First-principles data

Q: What does MACE-MPA-0 (machine-learned potential) give for cubic Nb<sub>6</sub>CdIn (Pm-3)?
A: The Debye characteristic temperature from elastic data is 312.9 K.

Q: What does PET-MAD-S 1.6 (machine-learned potential) give for orthorhombic In<sub>2</sub>Ga<sub>2</sub>As<sub>3</sub>Sb (Pmm2)?
A: The Debye characteristic temperature from elastic data is 258.1 K.

Task: estimate the GGA-PBE result for rhombohedral ScInAl<sub>2</sub>N<sub>4</sub> (R-3m).
Answer: Debye characteristic temperature from elastic data 756.9 K

Q: What does MACE-MPA-0 (machine-learned potential) give for triclinic LaB<sub>2</sub>O<sub>4</sub>Br (P-1)?
A: The Debye characteristic temperature from elastic data is 376.7 K.